Task: estimate the r²SCAN+U result for AgCuF3 (Pbam).
Answer: Ag 4d orbital occupancy per atom 10, Ag 4d-band center vs. VBM (occupied states) -0.94 eV, Cu 3d orbital occupancy per atom 9.1, Cu 3d-band center vs. VBM (occupied states) -3.78 eV, F 2p orbital occupancy per atom 5.7 and F 2p-band center vs. VBM (occupied states) -4.11 eV

Q: What does HSE06 hybrid DFT give for (NH4)2NbOF5 (C2/c)?
A: The computed direct gap Eg^dir is 6.36 eV and the computed Eg (with SOC) is 6.36 eV.

Task: estimate the r²SCAN+rVV10 result for CuInSnSe4 (Imma).
Answer: electron effective mass me* along the a direction 0.097 mₑ, me* along c 0.12 mₑ and me* along b 0.18 mₑ

Task: estimate the r²SCAN+rVV10 result for K2SrUTe4 (P2/m).
Answer: total magnetic moment per atom 0.25 Bohr magnetons per atom

Q: What does r²SCAN+U+rVV10 give for VF3·3H2O (R3m)?
A: The magnitude of e²qQ/h at the O site is 8.39 MHz, the O NQR frequency ν_NQR (highest line) is 2.37 MHz, the electric field gradient Vzz at H is 3.13 ×10²¹ V/m², the asymmetry parameter η of the H EFG tensor is 0.15, the magnitude of e²qQ/h at the H site is 0.216 MHz and the H NQR frequency ν_NQR (highest line) is 0.170 MHz.

Q: What does r2SCAN meta-GGA give for SrCuIn (C2/m)?
A: The ε2 at 3 eV excluding the intraband (Drude) term is 5.6 and the ε2 at 5 eV excluding the intraband (Drude) term is 3.8.

Q: What does r²SCAN+rVV10 give for K2Hg3Si2S8 (C2)?
A: The K 3p orbital occupancy per atom is 6.0, the K 3p-band center vs. VBM (occupied states) is -13.08 eV, the Hg 5d orbital occupancy per atom is 9.9, the Hg 5d-band center vs. VBM (occupied states) is -6.65 eV, the Si 3p orbital occupancy per atom is 2.2 and the S 3p orbital occupancy per atom is 4.8.

Task: estimate the r²SCAN+rVV10 result for Ca2Ag3USe6 (C2/m).
Answer: Ag 4d orbital occupancy per atom 9.9, Ag 4d-band center vs. VBM (occupied states) -3.22 eV, U 6d orbital occupancy per atom 2.6, U 5f orbital occupancy per atom 2.9, U 5f-band center vs. VBM (occupied states) -0.85 eV and Se 4p orbital occupancy per atom 4.8